According to HSE06+D3(BJ)//r²SCAN+rVV10, Ti_4 on β-Si₃N₄(10-10) (4.5 NH₂ nm⁻² and 4.5 NH nm⁻²) (prior to any reaction with the substrate) (remark: the same calculation in r2SCAN+rVV10 missed its lab check; may include a change of the surface itself; rests on an intact structure that is metastable against reacting with the surface; the flat form isn't level) has a heaped or upright minus flat-lying energy difference of -0.20 eV.